DFT results

Crystal & Symmetry & Case & Method & Remark & Result \\
\hline
alpha-Al2O3 & R-3c, rhombohedral & V_O-Ge_Al associate, net spin 0 μB at charge -1 and 1 μB at charge -2 & HSE06 + one-dimensional multiphonon theory & the carrier changes its orbital on the way; one vibration describes it poorly; such values missed their lab check badly, and real capture can be far faster & electron capture cross-section σn at 300 K via direct multiphonon emission, defect charge q = -1 before capture 2.2e-18 cm²; electron capture cross-section σn at 150 K via direct multiphonon emission, defect charge q = -1 before capture 1.9e-19 cm²; electron capture cross-section σn at 450 K via direct multiphonon emission, defect charge q = -1 before capture 6.7e-18 cm²; electron capture coefficient Cn at 300 K by direct multiphonon capture, initial charge state -1 4.1e-11 cm³/s; apparent activation energy for thermally activated electron capture, from σn(T) near 300 K, capture at charge -1 0.08 eV \\
GaInO4Zn & P2/m, monoclinic & V_Zn-Sn_Ga associate, with its cations ordered, net spin 1 μB at charge 0 and 0 μB at charge -1 & DD-r²SCAN + one-dimensional multiphonon theory with HSE06 coupling & one charge is never the lowest (negative U); from an extrapolated curve; near or past the s-wave limit, so it only shows fast capture; such values missed their lab check badly, and real capture can be far faster & hole trapping cross-section at 300 K, direct multiphonon mechanism, trap charge -1 before capture 1e-13 cm² \\
zinc-blende CdTe & - & point defect Cu_Cd, net spin 1 μB at charge 0 and 0 μB at charge -1 & HSE06 + one-dimensional multiphonon theory & from an extrapolated curve; near or past the s-wave limit, so it only shows fast capture; such values missed their lab check badly, and real capture can be far faster & hole trapping cross-section at 300 K, direct multiphonon mechanism, trap charge -1 before capture 1.9e-13 cm²; hole trapping cross-section at 150 K, direct multiphonon mechanism, trap charge -1 before capture 1.3e-13 cm²; hole trapping cross-section at 450 K, direct multiphonon mechanism, trap charge -1 before capture 1.9e-13 cm²; nonradiative hole capture coefficient at 300 K, direct multiphonon emission, for a centre initially in charge state -1 2.5e-06 cm³/s; activation energy of the hole capture cross section near 300 K for charge state -1 0.01 eV \\
4H-CSi & - & Mg_Si-B_C associate, on the quasi-cubic site of C and the quasi-cubic site of Si, net spin 0 μB at charge -1 and 1 μB at charge -2, in a metastable form at charge -1 & HISS + one-dimensional multiphonon theory with HSE06 coupling & other routes probably dominate; depends on where the coupling is taken; such values missed their lab check badly, and real capture can be far faster & hole trapping cross-section at 300 K, direct multiphonon mechanism, trap charge -2 before capture 7.3e-24 cm² \\
monoclinic HfO2 & P21/c & Ta on Hf's site next to interstitial H, net spin 1 μB at charge -1 and 2 μB at charge -2, in a metastable form at charge -1 & HISS + one-dimensional multiphonon theory with HSE06 coupling & the pair isn't bound at some charges; such values missed their lab check badly, and real capture can be far faster & electron capture cross-section σn at 300 K via direct multiphonon emission, defect charge q = -1 before capture 1.3e-16 cm² \\
diamond cubic Si & Fd-3m & Au on Si's site next to Ge on Si's site, net spin 3 μB at charge 0 and 2 μB at charge -1, in a metastable form at charge -1 & HISS + one-dimensional multiphonon theory with HSE06 coupling & the spin is unsure; the pair isn't bound at some charges; from an extrapolated curve; other routes probably dominate; such values missed their lab check badly, and real capture can be far faster & electron capture cross-section σn at 300 K via direct multiphonon emission, defect charge q = 0 before capture 3.1e-19 cm²; hole trapping cross-section at 300 K, direct multiphonon mechanism, trap charge -1 before capture 1.3e-24 cm² \\
wurtzite AlN & P63mc & Ir on Al's site, net spin 2 μB at charge 0 and 3 μB at charge -1 & DD-r²SCAN + one-dimensional multiphonon theory with HSE06 coupling & depends on where the coupling is taken; such values missed their lab check badly, and real capture can be far faster & electron capture cross-section σn at 300 K via direct multiphonon emission, defect charge q = 0 before capture 4.2e-23 cm² \\
wurtzite GaN & P63mc, hexagonal & Li_Ga-Al_Ga associate, net spin 1 μB at charge -1 and 0 μB at charge -2 & r²SCAN + one-dimensional multiphonon theory with HSE06 coupling & such values missed their lab check badly, and real capture can be far faster & electron capture cross-section σn at 300 K via direct multiphonon emission, defect charge q = -1 before capture 2e-22 cm² \\